Task: estimate the r²SCAN+rVV10 on rev-vdW-DF2 geometries result for an ordered monolayer of the thiol C2H6S (R-SH → RS* + ½ H2, R = ethyl) on clean Cu(100) (packing density 4.51 molecules/nm², 2 per supercell) (remark: not checked against measurements).
Answer: WF of the uncoated surface 4.65 eV